Simulation summary

formula; symmetry; system; theory; result
CaAuMnSi2; I-4m2; -; PBEsol+DMFT; "largest paramagnetic-state d-shell local moment at long times 3.218 Bohr magnetons; maximum instantaneous local moment of a d shell 3.419 Bohr magnetons"
NiSi2; Pnnm; -; PBEsol+DMFT; "largest paramagnetic-state d-shell local moment at long times 0.000 Bohr magnetons; maximum instantaneous local moment of a d shell 0.975 Bohr magnetons; quasiparticle mass enhancement 1.067"
1T-Te2Ti; P-3m1, no. 164; +4.5% shear deformation between [1-100] and [11-20]; PBEsol+DMFT; "largest paramagnetic-state d-shell local moment at long times 0.121 Bohr magnetons; maximum instantaneous local moment of a d shell 1.545 Bohr magnetons; quasiparticle mass enhancement 1.153"
W3Mo; Cmmm; -; PBEsol+DMFT; "largest paramagnetic-state d-shell local moment at long times 0.081 Bohr magnetons; maximum instantaneous local moment of a d shell 1.728 Bohr magnetons; quasiparticle mass enhancement 1.028"
Fe4HfSi3; P4/mmm, no. 123; -; PBEsol+DMFT; "largest paramagnetic-state d-shell local moment at long times 0.108 Bohr magnetons; maximum instantaneous local moment of a d shell 1.602 Bohr magnetons; quasiparticle mass enhancement 1.358"
L12 Ni3Pt; Pm-3m, no. 221; -; PBEsol+DMFT; "largest paramagnetic-state d-shell local moment at long times 0.328 Bohr magnetons; maximum instantaneous local moment of a d shell 1.056 Bohr magnetons; quasiparticle mass enhancement 2.011"
Mn2AlB2 MAB phase; Cmmm; -2% uniaxial strain along [100]; PBEsol+DMFT; "largest paramagnetic-state d-shell local moment at long times 0.481 Bohr magnetons; maximum instantaneous local moment of a d shell 1.868 Bohr magnetons; quasiparticle mass enhancement 1.625"
Cu3Au-type Ni3Sn; -; -; PBEsol+DMFT; "largest paramagnetic-state d-shell local moment at long times 0.086 Bohr magnetons; maximum instantaneous local moment of a d shell 0.985 Bohr magnetons; quasiparticle mass enhancement 1.591"
NTi4; Pm-3m, no. 221; at the lattice parameters of Zr4N; PBEsol+DMFT; "largest paramagnetic-state d-shell local moment at long times 0.710 Bohr magnetons; maximum instantaneous local moment of a d shell 1.816 Bohr magnetons; quasiparticle mass enhancement 1.499"
Ni4Pt; I4/m, no. 87; -; PBEsol+DMFT; "largest paramagnetic-state d-shell local moment at long times 0.328 Bohr magnetons; maximum instantaneous local moment of a d shell 1.052 Bohr magnetons; quasiparticle mass enhancement 2.060"
LiNi3; Pm-3m; -; PBEsol+DMFT; "largest paramagnetic-state d-shell local moment at long times 0.275 Bohr magnetons; maximum instantaneous local moment of a d shell 1.004 Bohr magnetons; quasiparticle mass enhancement 2.209"
GaNiSn; F-43m, no. 216; -; PBEsol+DMFT; "largest paramagnetic-state d-shell local moment at long times 0.023 Bohr magnetons; maximum instantaneous local moment of a d shell 0.953 Bohr magnetons; quasiparticle mass enhancement 1.084"